Simulation summary

| crystal | symmetry | functional | formation energy [eV per atom] |
|---|---|---|---|
| YbEr2Se4 | Pnma | r²SCAN+rVV10 | -2.22 |